a single Ru adatom at a B step (with a triangular microfacet) of Pd(111) was studied in DFT (PBEsol) (remark: the adatom is metastable, as it's lower once it enters or rearranges the surface), where its energy change for attachment to the step from the lower terrace, relative to the terrace site equals -1.190 eV.
a single Nb adatom at a close-packed step of Ni(100) was studied in RPBE (remark: the adatom is metastable, as it's lower once it enters or rearranges the surface), where its energy change for attachment to the step from the lower terrace, relative to the terrace site equals -0.539 eV.
Within DFT (PBEsol), a lone Bi adatom at a step of Au(100) whose edge runs along a close-packed row is found to have an energy change for attachment to the step from the lower terrace, relative to the terrace site of 0.010 eV.
Within RPBE, a single Ti atom adsorbed at the B step edge (triangular microfacet) of Cu(111) is found to have an energy change for attachment to the step from the lower terrace, relative to the terrace site of -0.771 eV.
Within DFT (PBEsol), a lone Ni adatom at a step of W(110) whose edge runs along a close-packed row is found to have an energy change for attachment to the step from the lower terrace, relative to the terrace site of -0.434 eV.
a single W atom adsorbed at the B step edge (triangular microfacet) of Re(0001) was studied in DFT (PBEsol), where its energy change for attachment to the step from the lower terrace, relative to the terrace site equals -0.985 eV.
a single Fe atom adsorbed at the B step edge (triangular microfacet) of Ti(0001) was studied in DFT (PBEsol) (remark: the adatom is metastable, as it's lower once it enters or rearranges the surface; functionals disagree on its spin), where its energy change for attachment to the step from the lower terrace, relative to the terrace site equals -0.763 eV.